DFT results

We ran finite-field PBEsol on those unreacted N-H bonds that were held in place (2 per cell) around the step N-H* + HfCl4 → N-HfCl3* + HCl on NH2-terminated α-cristobalite SiO2(101) (4.9 NH2/nm²) (cell area 1.6 nm²) (remark: not checked against measurements; one of several forms of this termination; the product may have lower forms; each bond is taken as a local mode) and found that its total IR absorption intensity of these bonds' stretches in the step's product state (E-field along the surface normal) is 11 km/mol.